Simulation summary

When MgSe (zinc blende, F-43m) is measured, the band gap is 4.05 eV (300 K). At the GW (G₀W₀@r²SCAN) level, tetragonal MgSe (P4_2/mnm, no. 136) shows a calculated smallest direct gap of 4.466 eV.

According to DFT (PBEsol), orthorhombic AlInBSb3 (Pmn2_1, no. 31) has a formation energy of 0.19 eV/atom.

According to DFT (r2SCAN), MgZn2O3 (I4/mmm) (+1.6% biaxial strain in the (001) plane) has a strain normal to the (001) plane of -1.487 %.

According to DFT (PBEsol), Mg3HfZr2Ir3In3 (Imm2) has a shear modulus (Hill average) of 52.45 GPa, a Young's modulus (Hill average) of 140.2 GPa, a highest zone-centre vibration of the computed cell of 312.5 cm⁻¹, an energy of mixing from MgZrIrIn and MgHfIrIn in the F-43m structure of -0.559 meV/atom, a Poisson's ratio (Hill average) of 0.337 and a longitudinal speed of sound in a polycrystal of 4.466 km/s.

At the r²SCAN+D4 level, tetragonal Ga5P3Sb2 (I-4m2, no. 119) shows a formation energy of -0.33 eV/atom.

According to DFT (r2SCAN), RbCdCl2Br (P4/mmm) has a calculated band gap of 2.08 eV.

According to DFT (r2SCAN), monoclinic Zn4Sr3BaO8 (Pm, no. 6) has a volume of 14.2 Å³/atom.

At the hybrid DFT (HSE06) level, hexagonal Al2BaO4 (P6_322, no. 182) (+1.5% uniaxial strain along [1-100]) shows a lowest optical phonon at the zone centre (negative if imaginary) of 30.28 cm⁻¹.

According to DFT (PBEsol), rhombohedral InAu3Sc4 (R-3m, no. 166) (remark: without LO-TO splitting) has a highest zone-center phonon of 221 cm-1.

At the DFT (PBEsol) level, trigonal Ti2Zr3VN6 (P-3m1, no. 164) (on the lattice of HfZr3Ti2N6) shows a density of states within about 0.4 eV of the Fermi level of 0.511 states/eV per atom.

According to DFT (PBEsol), hexagonal ZnY2Ge3 (P-6m2, no. 187) has a density of states within about 0.2 eV of the Fermi level of 0.264 states/eV per atom, a shear modulus (Hill average) of 48.39 GPa, a Young's modulus (Hill average) of 121.2 GPa, a Drude plasma energy (mean over directions) of 3.746 eV, a Drude plasma energy (in the basal plane) of 4.150 eV and a Drude plasma energy (along c) of 2.765 eV.

At the hybrid DFT (HSE06) level, hexagonal AgRbTe (P-6m2, no. 187) (on the lattice of CsAgTe) shows a calculated smallest direct gap of 1.122 eV.

According to PET-OMAD-S (machine-learned potential), orthorhombic HfSiC2 (Pmc2_1, no. 26) (-3.6% biaxial strain in the (001) plane, other dimensions held) has an energy relative to the unstrained cell of 53.72 meV/atom and a mean in-plane stress, positive in tension of -20.69 GPa.

At the DFT (r2SCAN) level, Ca2HgSSe2 (Cmc21) shows a static dielectric constant of 11.9.

According to DFT (r2SCAN), NaLiMg2B2N4 (C222) has a density of 1.913 g/cm³, a mean distance to the nearest neighbour of 1.661 Å, a lattice constant a of 5.538 Å, a lattice constant b of 8.838 Å, a lattice constant c of 5.539 Å and a mean distance from Li to its 4 nearest neighbours of 2.042 Å.

According to DFT (PBEsol), rhombohedral Zn7S2Se3Te2 (R3m, no. 160) has a bulk modulus of 62 GPa.